Computed values

HgNaS4Sb (space group No. 82) by HSE12s -> lowest optical phonon at the zone centre (negative if imaginary) 39.75 cm⁻¹
AsInS4 (space group No. 82) by DFT (PBEsol) -> hole mass (harmonic mean over directions) 0.894 m_e, shear modulus (Hill average) 10.27 GPa, Young's modulus (Hill average) 25.77 GPa, elastic constant C11 29.27 GPa, elastic constant C12 4.21 GPa